According to ωB97M-V/SMD//B3LYP-D4, Al–O bond cleavage in AlF2(H2O)-OAl(OH)2(H2O) (a cluster model of Al2O3) by HF2⁻ in aqueous solution (extra explicit waters: 3, etchant: 1 M, path: new group binds to the metal first) (remark: this method missed its lab check; the metal has fewer neighbors than in many solids, so may react far more easily than its film; the metal may hold too few waters; ωB97M-V's barriers on metals are below measured ones; forms with a further bridge, which can be much lower, were left out) has a Gibbs energy barrier at 25 °C (largest rise from the reactants or any minimum reached first) of 28.9 kJ/mol and a log10 of the Eyring rate per bond in s⁻¹ (25 °C, 1 mol/L of etchant) of 7.7.
At the LC-ωPBE-D3(BJ)/SMD//B3LYP-D4 level, the aqueous cleavage of the Si-O bond of SiF-O at a corner of the cage Si4O6, whose other corners bear H (a cluster model of SiO2) by water (pure water, 3 explicit water molecules added, via the associative pathway) (remark: this method missed its lab check) shows a Gibbs energy barrier at 25 °C (largest rise from the reactants or any minimum reached first) of 32.1 kJ/mol and a log10 of the Eyring rate per bond in s⁻¹ (25 °C, in pure water) of 7.2.
At the DLPNO-CCSD(T)/CBS//B3LYP-D4 plus ωB97M-V/SMD solvation level, the Si-N cleavage reaction in the SiN_x wet etch by aqueous HF (model cluster Si(OH)3-N(SiH3)2) (with 3 extra explicit water molecules and 1 M etchant, via an associative route) (remark: this method missed its lab check; ωB97M-V's Si-N barriers are far below those from measured etch rates) shows a Gibbs energy barrier at 25 °C (largest rise from the reactants or any minimum reached first) of 74.9 kJ/mol and a log10 of the Eyring rate per bond in s⁻¹ (25 °C, 1 mol/L of etchant) of -0.3.
According to ωB97M-V/SMD//B3LYP-D4, water-induced Sn–O bond scission in aqueous Sn(OH)2F-OSn(OH)3 (a molecular model of SnO2) (microsolvated by 3 additional waters, hydrolysis in pure water) (remark: this method missed its lab check; the metal has fewer neighbors than in many solids, so may react far more easily than its film; the metal may hold too few waters; ωB97M-V's barriers on metals are below measured ones; forms with a further bridge, which can be much lower, were left out) has a Gibbs energy barrier at 25 °C (largest rise from the reactants or any minimum reached first) of 44.4 kJ/mol and a log10 of the Eyring rate per bond in s⁻¹ (25 °C, in pure water) of 5.0.
According to r2SCAN-D4/SMD//B3LYP-D4, HCl-induced splitting of YCl2(H2O)-OY(OH)2(H2O) (Y2O3 model cluster) at its Y–O bond under aqueous conditions (extra explicit H2O: 3, etchant: 1 mol/L, preassociated, pathway: metal binds incoming ligand first) (remark: this method missed its lab check; the metal has fewer neighbors than in many solids, so may react far more easily than its film; the metal may hold too few waters; ωB97M-V's barriers on metals are below measured ones; forms with a further bridge, which can be much lower, were left out) has a Gibbs energy barrier at 25 °C (largest rise from the reactants or any minimum reached first) of 62.5 kJ/mol and a log10 of the Eyring rate per bond in s⁻¹ (25 °C, 1 mol/L of preassociated etchant) of 1.9.
At the LC-ωPBE-D3(BJ)/SMD//B3LYP-D4 level, the Si-Br cleavage reaction between the HF2⁻ anion and halogen-etched silicon in aqueous media (cluster model: SiH2(SiH3)-Br) (with 3 extra explicit water molecules and 1 M etchant, via an associative route) (remark: this method missed its lab check; rough, as its top isn't a saddle) shows a Gibbs energy barrier at 25 °C (largest rise from the reactants or any minimum reached first) of 33.3 kJ/mol and a log10 of the Eyring rate per bond in s⁻¹ (25 °C, 1 mol/L of etchant) of 7.0.
At the DLPNO-CCSD(T)/CBS//B3LYP-D4 plus ωB97M-V/SMD solvation level, the breaking of the Si–N linkage by the HF2⁻ ion in water for hydrogen-rich nitride or polysilazane modeled as the SiH2(NH2)-NHSiH3 cluster (with 3 extra explicit water molecules and 1 M etchant, via an associative route) (remark: this method missed its lab check; probably overstates the barrier, as another protonated group would leave first; ωB97M-V's Si-N barriers are far below those from measured etch rates) shows a Gibbs energy barrier at 25 °C (largest rise from the reactants or any minimum reached first) of 46.9 kJ/mol and a log10 of the Eyring rate per bond in s⁻¹ (25 °C, 1 mol/L of etchant) of 4.6.
At the ωB97M-V/C-PCM//B3LYP-D4 level, the aqueous oxidation of the Ga-P bond of Ga(OH)2(H2O)-PH2 (a cluster model of GaP) by Cl2 (3 further explicit waters, etchant at 1 mol/L, multistep oxidation) (remark: this method missed its lab check; rough, as its top isn't a saddle; the metal has fewer neighbors than in many solids, so may react far more easily than its film; the metal may hold too few waters; ωB97M-V's barriers on metals are below measured ones) shows a Gibbs energy barrier at 25 °C (largest rise from the reactants or any minimum reached first) of 6.4 kJ/mol and a log10 of the Eyring rate per bond in s⁻¹ (25 °C, 1 mol/L of etchant) of 11.7.
At the r2SCAN-D4/SMD//B3LYP-D4 level, the reaction of Si(OH)2F–OSiH3 (model compound for SiO2) with H3PO4 and the H3O⁺ ion that cleaves the Si–O linkage in water (3 additional explicit water molecules, 1 M preassociated etchant, associative pathway) (remark: this method missed its lab check) shows a Gibbs energy barrier at 25 °C (largest rise from the reactants or any minimum reached first) of 56.5 kJ/mol and a log10 of the Eyring rate per bond in s⁻¹ (25 °C, 1 mol/L of preassociated etchant) of 2.9.
According to ωB97M-V/SMD//B3LYP-D4, hydrolytic Si–N scission by the acid H3O⁺(aq) in a Si(NH2)2(OH)-NHSiH3 cluster representing silicon nitride (no further explicit waters, etchant at 1 mol/L, associative path) (remark: this method missed its lab check; probably overstates the barrier, as another protonated group would leave first; with so few waters the separated reactants lie too high, so the etchant seems too reactive; ωB97M-V's Si-N barriers are far below those from measured etch rates) has a Gibbs energy barrier at 25 °C (largest rise from the reactants or any minimum reached first) of 123.9 kJ/mol and a log10 of the Eyring rate per bond in s⁻¹ (25 °C, 1 mol/L of etchant) of -8.9.
According to PBE0-D3(BJ)/SMD//B3LYP-D4, Si(OSiH3)F2-OSiH3 + NH4⁺/F⁻ (aqueous Si–O cleavage, SiO2 cluster model) (3 more waters included explicitly, 1 mol dm⁻³ etchant with its components already associated, proceeds associatively, not by the lowest path found) (remark: this method missed its lab check) has a Gibbs energy barrier at 25 °C (largest rise from the reactants or any minimum reached first) of 53.3 kJ/mol.
At the PBE0-D3(BJ)/SMD//B3LYP-D4 level, the aqueous oxidation of the Ge-Te bond of GeH2(OH)-TeGeH3 (a cluster model of GeTe) by H2O2 (3 further explicit waters, etchant at 1 mol/L, an alternative to the lowest path found, multistep oxidation) (remark: this method missed its lab check) shows a Gibbs energy barrier at 25 °C (largest rise from the reactants or any minimum reached first) of 95.4 kJ/mol.
According to ωB97M-V/C-PCM//B3LYP-D4, NH3-assisted hydrolysis of the Si–H bond of the silicon cluster model SiH(SiH3)2-H in aqueous solution (with 3 extra explicit water molecules and 1 M etchant, via an associative route) (remark: this method missed its lab check) has a Gibbs energy barrier at 25 °C (largest rise from the reactants or any minimum reached first) of 100.0 kJ/mol and a log10 of the Eyring rate per bond in s⁻¹ (25 °C, 1 mol/L of etchant) of -4.7.
According to r2SCAN-D4/SMD//B3LYP-D4, the aqueous cleavage of the Ge-Ge bond of Ge(OH)2-Ge on an edge of a ten-atom cage cut from germanium and capped with H, as on a (100) face (a cluster model of germanium) by HF (with 3 extra explicit water molecules and 1 M etchant, via an associative route) (remark: this method missed its lab check; ωB97M-V's barriers for Ge and SiGe are far above those from measured etch rates) has a Gibbs energy barrier at 25 °C (largest rise from the reactants or any minimum reached first) of 112.2 kJ/mol and a log10 of the Eyring rate per bond in s⁻¹ (25 °C, 1 mol/L of etchant) of -6.9.
According to r2SCAN-D4/SMD//B3LYP-D4, H2F3⁻-mediated Si–O bond scission in aqueous Si(CH3)3-OSi(OH)3 (a molecular model of a silylated oxide or low-dielectric-constant film) (adduct-free direct pathway, 1 M etchant, 3 added explicit waters) (remark: this method missed its lab check) has a Gibbs energy barrier at 25 °C (largest rise from the reactants or any minimum reached first) of 73.5 kJ/mol and a log10 of the Eyring rate per bond in s⁻¹ (25 °C, 1 mol/L of etchant) of -0.1.
At the LC-ωPBE-D3(BJ)/SMD//B3LYP-D4 level, the Si wet-etch reaction in which two HF molecules cleave the Si-Si bond of the model cluster SiH2(SiH3)-SiH3 in water (microsolvated by 3 additional H2O, c(preassociated etchant) = 1 mol/L, direct path without an adduct) (remark: this method missed its lab check) shows a Gibbs energy barrier at 25 °C (largest rise from the reactants or any minimum reached first) of 135.2 kJ/mol and a log10 of the Eyring rate per bond in s⁻¹ (25 °C, 1 mol/L of preassociated etchant) of -10.9.
At the ωB97M-V/C-PCM//B3LYP-D4 level, the aqueous cleavage of the Si-N bond of Si(NH2)2-NH in the ring Si(NH2)2NH(SiH2NH) (a cluster model of silicon nitride) by water (helped by H3PO4) (3 further explicit waters, etchant at 1 mol/L, associative path) (remark: this method missed its lab check; probably overstates the barrier, as another protonated group would leave first; another path, with a much lower barrier, may be taken instead; ωB97M-V's Si-N barriers are far below those from measured etch rates) shows a Gibbs energy barrier at 25 °C (largest rise from the reactants or any minimum reached first) of 98.8 kJ/mol and a log10 of the Eyring rate per bond in s⁻¹ (25 °C, 1 mol/L of etchant) of -4.5.
At the LC-ωPBE-D3(BJ)/SMD//B3LYP-D4 level, the aqueous cleavage of the Ge-Ge bond of Ge(GeH3)(OH)2-GeH3 (a cluster model of germanium) by water (helped by F⁻) (3 additional explicit water molecules, 1 M etchant, associative pathway, not the lowest path found) (remark: this method missed its lab check; ωB97M-V's barriers for Ge and SiGe are far above those from measured etch rates) shows a Gibbs energy barrier at 25 °C (largest rise from the reactants or any minimum reached first) of 134.7 kJ/mol.
According to LC-ωPBE-D3(BJ)/SMD//B3LYP-D4, the aqueous cleavage of the Si-O bond of Si(OH)3-OSi(OH)3 (a cluster model of SiO2) by HF with HCl (3 further explicit waters, etchant at 1 mol/L, its parts already together, an alternative to the lowest path found, associative path) (remark: this method missed its lab check) has a Gibbs energy barrier at 25 °C (largest rise from the reactants or any minimum reached first) of 59.6 kJ/mol.
At the ωB97M-V/SMD//B3LYP-D4 level, the scission of the Si-N bond of Si(NH2)F2-NHSiH3 (a Si3N4 model cluster) by OH⁻ in aqueous solution (with 3 extra explicit water molecules and 1 M etchant, via an associative route) (remark: this method missed its lab check; ωB97M-V's Si-N barriers are far below those from measured etch rates) shows a Gibbs energy barrier at 25 °C (largest rise from the reactants or any minimum reached first) of 52.2 kJ/mol and a log10 of the Eyring rate per bond in s⁻¹ (25 °C, 1 mol/L of etchant) of 3.6.
At the ωB97M-V/SMD//B3LYP-D4 level, the aqueous cleavage of the Si-H bond of Si(GeH3)(SiH3)2-H (a cluster model of SiGe) by F⁻ (3 further explicit waters, etchant at 1 mol/L, associative path) (remark: this method missed its lab check) shows a Gibbs energy barrier at 25 °C (largest rise from the reactants or any minimum reached first) of 130.7 kJ/mol, a log10 of the Eyring rate per bond in s⁻¹ (25 °C, 1 mol/L of etchant) of -10.1 and a log10 of the second-order Eyring rate constant per bond in L mol⁻¹ s⁻¹ (25 °C, dilute limit) of -10.1.
According to r2SCAN-D4/SMD//B3LYP-D4, rupture of the Ge–Si bond of Ge(SiH3)(OH)2-SiH3 (a molecular model of SiGe) in water on attack by HO2⁻ (whose O–O linkage stays intact) (with 3 extra explicit water molecules and 1 M etchant, via an associative route) (remark: this method missed its lab check; ωB97M-V's barriers for Ge and SiGe are far above those from measured etch rates) has a Gibbs energy barrier at 25 °C (largest rise from the reactants or any minimum reached first) of 78.0 kJ/mol and a log10 of the Eyring rate per bond in s⁻¹ (25 °C, 1 mol/L of etchant) of -0.9.
According to ωB97M-V/SMD//B3LYP-D4, the aqueous Si-Si cleavage reaction between HF and the Si(OH)3-SiH3 cluster model of silicon (with 2 extra explicit water molecules and 1 M etchant, via an associative route) (remark: this method missed its lab check) has a Gibbs energy barrier at 25 °C (largest rise from the reactants or any minimum reached first) of 83.1 kJ/mol, a log10 of the Eyring rate per bond in s⁻¹ (25 °C, 1 mol/L of etchant) of -1.8 and a log10 of the second-order Eyring rate constant per bond in L mol⁻¹ s⁻¹ (25 °C, dilute limit) of -1.8.
At the r2SCAN-D4/SMD//B3LYP-D4 level, H3PO4-induced splitting of In(OH)F(H2O)-OIn(OH)2(H2O) (In2O3 model cluster) at its In–O bond under aqueous conditions (extra explicit waters: 3, etchant: 1 M, path: new group binds to the metal first) (remark: this method missed its lab check; the metal has fewer neighbors than in many solids, so may react far more easily than its film; the metal may hold too few waters; ωB97M-V's barriers on metals are below measured ones; forms with a further bridge, which can be much lower, were left out) shows a Gibbs energy barrier at 25 °C (largest rise from the reactants or any minimum reached first) of 42.6 kJ/mol and a log10 of the Eyring rate per bond in s⁻¹ (25 °C, 1 mol/L of etchant) of 5.3.